At the LAK on r2SCAN geometries level, an O atom (bonded to 3 In at 2.08 to 2.13 Å) in low-density a-InGaZnO₄ model with ρ = 5.53 g·cm⁻³ (undefected host, quenched structure no. 8) (remark: such values missed their lab check; a learned potential made the glass) shows a NQCC C_Q for ¹⁷O of 3.55 MHz.

According to LAK, IrV₂B₂ [Pnnm] (r2SCAN-optimized geometry with lattice parameters c < a < b) has a Sharvin conductance per unit area through the (111) plane of 0.633 ×10¹⁵ S/m².

At the PBE0-D3(BJ)//ωB97X-D3(BJ) level, the loss of one Ag atom from Ag(N₂) to give N₂ in the gas phase (remark: not checked against measurements) shows a bond dissociation energy at 0 K of 0.02 eV.

According to r2SCAN + Boltzmann transport with a constant relaxation time, CsCl-type RhMg [Pm3̄m] (DFT-r2SCAN optimised crystal structure) (remark: this method missed its lab check on Hall coefficients for a constant mean free path) has an ordinary R_H (295 K, B → 0) of 0.493 ×10⁻¹⁰ m³/C.

According to r2SCAN+rVV10, Si(100)-(2×1), with one Cl on each dimer atom, after replacing 0.8 Cl per nm² by F (1.18 nm² cell) (remark: this method missed its lab check on level shifts) has a ΔV_vac relative to the unmodified surface, referenced to the bulk-like potential in the slab interior of 0.05 eV.

According to ωB97M-V without VV10//ωB97X-D3(BJ), gaseous CuCp (name: (cyclopentadienyl)copper) has an electric dipole moment of 2.46 D.

According to optB88-vdW//r2SCAN+rVV10, the reaction Mo(NtBu)2(NMe2)2 → Mo(NtBu)2(NMe2)* + NMe2* (Mo(NtBu)2(NMe2)2 = bis(tert-butylimido)bis(dimethylamido)molybdenum) at a full inhibitor layer of trimethoxy(propyl)silane (bound by Si(nPr)(OMe)3 → SiC5H13O2* + CH2O* + ½ H2; 2.0 per nm²) on bare W(110) (1.48 nm² cell) (remark: not checked against measurements; a product has no bond to the surface, and might desorb; the inhibitors move aside, over an unknown barrier) has an E(adsorbed products) − E(separated reactants) of 0.64 eV.

At the HSE06 on r2SCAN geometries level, an O atom (bonded to 1 In, 1 Ga and 1 Zn; 2.87 Å from the defect) at an O vacancy holding one H (charge -1; as H on metal; the missing O was bonded to 2 In, 1 Ga and 1 Zn; nearest metals In at 2.0 Å, In at 2.2 Å, Ga at 2.2 Å, Zn at 2.3 Å and Ga at 3.5 Å) in amorphous In-Ga-Zn-O (In:Ga:Zn = 1:3:2) (remark: such values missed their lab check; a learned potential made the glass; metals trap two of the electrons, and in HSE06 such forms are almost never as stable as charge +1) shows a NQCC C_Q for ¹⁷O of 4.79 MHz.

At the r2SCAN+rVV10 level, the initially bare InP(110) surface at HCl coverage of 4.1 nm⁻² (lateral cell area of 1.47 nm²) shows a q_P from Bader analysis before modification, averaged over surface P that will bond to 1 added H of -0.83 e, a mean atoms-in-molecules (AIM) Bader charge after the modification for surface P having 1 added H in its coordination shell of -0.13 e, a mean d(P–In) of intact back bonds, pre-modification, surface P receiving 1 added H of 2.528 Å and a mean d(P–In) of intact back bonds, post-modification, surface P with 1 added H of 2.547 Å.

According to LC-ωPBE-D3(BJ)/SMD//B3LYP-D4, Ge–H bond cleavage in the germanium cluster model Ge(GeH₃)₂(OH)-H by OH⁻ in aqueous solution (3 additional explicit H₂O, etchant at 1 mol L⁻¹, associative reaction path) (remark: this method missed its lab check; rough, as its top isn't a saddle; ωB97M-V's barriers for Ge and SiGe are far above those from measured etch rates) has a free energy of activation ΔG_act (25 °C, max. rise from reactants or any prior minimum) of 107.9 kJ mol⁻¹ and a common logarithm of the transition-state theory (TST) rate per bond per second in 1 molar etchant at 25 °C of -6.1.

At the ωB97M-V//r2SCAN+rVV10 level, H2 adsorbed on amorphous Al2O3 with 7.2 OH per nm², carrying the product of O-H* + Ru(EtCp)2 → O-Ru(EtCp)* + EtCpH (1.11 nm² cell) (remark: not checked against measurements; one patch of a glass that a learned potential made; the adsorbed molecule has a nearly broken bond; the slab has a lower form) shows a non-dissociative adsorption energy (negative if bound) of -0.21 eV.

At the scalar-relativistic Hartree-Fock level, an isolated La⁰–Ta⁰ atom pair (state: lowest found, energy reference: free atoms) (remark: not checked against measurements) shows an interaction potential at an internuclear distance of 0.4 Å of 8667.6 eV, an interaction potential at an internuclear distance of 0.45 Å of 5984.1 eV, an interaction potential at an internuclear distance of 0.5 Å of 4279.9 eV, an interaction potential at an internuclear distance of 0.6 Å of 2348.1 eV, an interaction potential at an internuclear distance of 0.7 Å of 1346.3 eV and an interaction potential at an internuclear distance of 0.8 Å of 803.6 eV.

At the PW6B95-D3(BJ)//ωB97X-D3(BJ) level, the bimolecular gas-phase abstraction step H + YCl₃ → YCl₂ + HCl (remark: the same calculation in ωB97M-V missed its lab check on transition metals' reaction enthalpies) shows a H(products) − H(reactants) at 298 K of 80.2 kJ mol⁻¹.

According to PBE0-D3(BJ), the gas-phase reaction PdMe2(PMe3)2 → PdMe2(PMe3) + PMe3 (remark: not checked against measurements) has a bond dissociation energy at 298 K (as an enthalpy) of 146.2 kJ mol⁻¹ and an entropy of reaction at 298 K and 1 bar of 201 J/(mol K).

At the r2SCAN+rVV10 level, a wurtzite-phase Al₀.₆₇Sc₀.₃₃N(0001) layer between two aluminum (111) contacts held at the same potential (8 cation planes thick, ordered alloy with zigzag chains of the rarer cation, fcc Al strained to fit the film, abrupt single-domain model, with 1/3 H added for each outermost cation at its top interface, polarized toward the top interface) (remark: not checked against measurements; an electrode reconstructed) shows an out-of-plane electric field in the film (negative when opposite to the polarization) of 0.4 MV/cm.

At the r2SCAN level, Ti substituting for Ir at the (111) coherent twin boundary in iridium [Fm3̄m] (remark: this method missed its lab check; the reference site may not be converged) shows a Δγ per 1% of sites (dilute random solution estimate) of -10.3 mJ/m².

According to r2SCAN-D4//ωB97X-D3(BJ), dissociative electron capture by gaseous GaCl₂I to give GaClI⁻ and atomic chlorine (remark: not checked against measurements) has a thermodynamic threshold (T = 0 K) of 0.99 eV.

At the HISS level, the N_O defect in a-In-Ga-Zn-O with a cation ratio of In:Ga:Zn = 2:3:1 (O site, d(Ga–O) = 1.84, 1.85 Å and d(In–O) = 2.16 Å in the defect-free cell) (remark: a learned potential made the glass; not checked against measurements, and a related check on crystals missed; one site in one model) shows an energy change on filling the oxygen vacancy from ½N₂ (charge 0 before and -1 after, Fermi level at the conduction band edge, negative if favourable) of -1.11 eV and an energy change on filling the oxygen vacancy from ½N₂ (charge +2 before and -1 after, Fermi level at the conduction band edge, negative if favourable) of -2.13 eV.

At the r2SCAN+rVV10 level, the etch step (*O)2SiF2 + H2O(g) → (*O)SiF2(OH) + *OH (H2O breaking the Si-O back bond; once the site has reacted with 1 HF) on α-cristobalite SiO2(101) with 4.9 single silanols per nm² (1.63 nm² cell) shows a Si-O distance of the newly formed bond in the product of 1.60 Å and an O-H distance of the newly formed bond in the product of 0.96 Å.

At the r2SCAN level, cadmium telluride [F4̄3m] (shear plane (111), shear direction [112̄], remaining stresses zero) shows a smallest cadmium–tellurium separation at maximum stress between atoms that were neighbours at zero strain of 2.83 Å and a longest Cd-Te distance at maximum stress among pairs that are neighbours in the undeformed lattice of 2.95 Å.

According to PBE0-D3(BJ)//ωB97X-D3(BJ), gaseous InCl(OH2) (name: aquachloroindium) (remark: not checked against measurements) has a first vertical ionization energy of 9.04 eV, an adiabatic ionization energy of 8.51 eV, a vertical EA of 0.17 eV, an EA (adiabatic, anion made up of loosely associated fragments) of 0.58 eV and a vertical detachment energy of the anion (weakly bound fragments) of 1.00 eV.

According to r2SCAN-D4//ωB97X-D3(BJ), gaseous NbI (name: niobium monoiodide) (remark: not checked against measurements; a ground state's spin is unsure) has an adiabatic electron affinity of 1.38 eV.

At the ωB97M-V/SMD//B3LYP-D4 level, the aqueous cleavage of the Si-P bond of SiH2(OH)-PH2 (a cluster model of phosphorus-doped silicon) by HF (3 additional explicit H₂O, etchant at 1 mol L⁻¹, associative reaction path) (remark: this method missed its lab check; in ωB97M-V/SMD it lies below a neighboring minimum, so is no barrier from that side) shows a G_rel of transition state 2 (H transfer and Si–P bond rupture, 25 °C, zero at the isolated reactants) of 53.4 kJ mol⁻¹.

According to LAK + Boltzmann transport with a constant mean free path, rocksalt yttrium antimonide [Fm3̄m] (DFT-r2SCAN optimised crystal structure) (remark: the same calculation in r2SCAN missed its lab check; without dispersion, so weakly bound layers or chains may lie too far apart; the mean Hall coefficient's sign depends on the scattering that is assumed) has an ordinary R_H (295 K, B → 0) of -10.6 ×10⁻¹⁰ m³/C.

According to HSE06, N on O's site next to Si on In's site in bixbyite In2O3 [Ia-3] (charge +1, spin 1/2, on the In site with 6 O at a mean 2.19 Å, about C1 symmetry, nucleus: O with 4 In at 2.16 to 2.18 Å, 2.77 Å from the atom with the most spin) (remark: this charge is never the stable one) has a ¹⁷O A-tensor eigenvalue of smallest magnitude of -4.02 MHz, a ¹⁷O A-tensor eigenvalue of intermediate magnitude of -4.57 MHz, a principal component of A(¹⁷O) with the largest absolute value of -18.0 MHz and a core contribution to the ¹⁷O Fermi contact term of 3.37 MHz.

According to r2SCAN+rVV10, the polar Pca2₁ phase of Hf₀.₇₅Zr₀.₂₅O₂ with 12.5 cat.% Al and compensating vacancies on 3.12% of O sites (zero external stress, random alloy modelled by one Hf₂₁Zr₇Al₄O₆₂ SQS) has an ECN of Al of 5.0, a d_mean(Al), bond length of 1.886 Å, an ECN of Hf of 6.2, a d_mean(Hf), bond length of 2.108 Å, an ECN of Zr of 6.5 and a d_mean(Zr), bond length of 2.140 Å.

According to PBEsol on HSE06 geometries, a Cu atom occupying a Si lattice site (Cu_Si) in zincblende SiGe (an ordered alloy, charge -2, spin 1/2, about Cs symmetry, nucleus: Cu with 4 Ge at 2.32 to 2.36 Å, part of the defect, 2.36 Å from the atom with the most spin) (remark: not checked against measurements) has a ⁶³Cu NQCC (eQV_zz/h) of -30.8 MHz.

According to HISS, an O vacancy with added H near the interface of SiO2 on the polar faces of GaN (0.7 Å into amorphous SiO₂ from interface 1 (Ga face, (0001), of GaN)) (remark: one site in one model; includes a wider rearrangement of the stack; the same calculation in HSE06 missed its lab check) has an energy of the +1/-1 transition level relative to the valence-band edge of GaN of 3.09 eV.

According to ωB97M-V//PBE0-D3(BJ), the gas-phase reaction TiCl3(O2CH) → TiCl3 + O2CH (remark: not checked against measurements) has a bond dissociation energy at 298 K (as an enthalpy) of 366.8 kJ mol⁻¹, a ΔG (298 K, 1 bar) of 314 kJ mol⁻¹, a ΔG (500 K, 1 bar) of 278 kJ mol⁻¹ and a ΔG (700 K, 1 bar) of 242 kJ mol⁻¹.

At the HSE06 level, the H interstitial at the a-SiO₂/a-InGaZnO₄ interface, structural model 2 (5.1 Å inside a-InGaZnO₄ from interface 2, coordinated by 1 O (q = +1) or 1 Ga (q = -1)) (remark: one site in one model; one charge is only metastable; this method missed its lab check; includes rebonding) shows a ΔQ = (Σ m_i ΔR_i²)^½ between charge states +1 and -1 of 11.9 amu^½ Å.

According to ωB97M-V without VV10//ωB97X-D3(BJ), gaseous FeO2 (name: iron dioxide) (remark: a ground state's spin is unsure) has an electric dipole moment of 4.15 D.

According to r2SCAN+rVV10, a freestanding (101)-oriented HfO₂ thin film 8 cation layers thick, cut from the ferroelectric orthorhombic Pca2_1 phase (polar axis c, in-plane lattice relaxed, with areas as cut, with 1 × (OH⁻ added on the positive face and H⁺ added on the negative face) per 36 Å² cell) (remark: not checked against measurements; sensitive to the arrangement of H) has a vacuum level of the positively polarized surface relative to the negatively polarized surface of 0.01 eV.